According to r²SCAN, orthorhombic Ag2GeSeS2 [Cmc21, no. 36] has a mass-specific isochoric heat capacity at 298 K of 0.323 J g⁻¹ K⁻¹.
At the r²SCAN+rVV10 level, BaCaMgP2 [Cmc21] shows a mass-specific isochoric heat capacity at 298 K of 0.436 J g⁻¹ K⁻¹.
At the r²SCAN+rVV10 level, RbIn3S5 [P2/m] shows a mass-specific isochoric heat capacity at 298 K of 0.353 J g⁻¹ K⁻¹.
According to r²SCAN, cubic Sr6SnO8 [Fm-3m, no. 225] has a mass-specific isochoric heat capacity at 298 K of 0.419 J g⁻¹ K⁻¹.
According to r²SCAN+rVV10, hexagonal K4Na2SbAs [P-6m2, no. 187] has a mass-specific isochoric heat capacity at 298 K of 0.488 J g⁻¹ K⁻¹.
At the r²SCAN+U level, tetragonal Ac2NiO4 [I4/mmm, no. 139] shows a mass-specific isochoric heat capacity at 298 K of 0.259 J g⁻¹ K⁻¹.
According to r²SCAN, trigonal MgBe2As2 [P-3m1, no. 164] has a mass-specific isochoric heat capacity at 298 K of 0.552 J g⁻¹ K⁻¹.
According to r²SCAN+U+rVV10, triclinic MoC4O4F6 [P-1, no. 2] has a mass-specific isochoric heat capacity at 298 K of 0.701 J g⁻¹ K⁻¹.